{"formula": "zinc-blende GaP", "sg": "F-43m", "xc": "a photodiode's simulation (drift-diffusion, with HSE06's gap and carriers and r²SCAN+rVV10's spectrum)", "bandwidth-efficiency product [GHz]": 0.00}